First-principles data

r2SCAN meta-GGA run on Ga4AuSr2Ge3 (P-4m2) finished: gold electric field gradient (V_zz) = -15.4 ×10²¹ V/m², asymmetry parameter of the electric field gradient at Au = 0.00
r2SCAN meta-GGA run on IrCa2SrO5 (Immm) finished: iridium electric field gradient (V_zz) = 9.88 ×10²¹ V/m², asymmetry parameter of the electric field gradient at Ir = 0.27, Ir quadrupolar coupling magnitude = 195 MHz, highest nuclear quadrupole resonance frequency of iridium = 98.6 MHz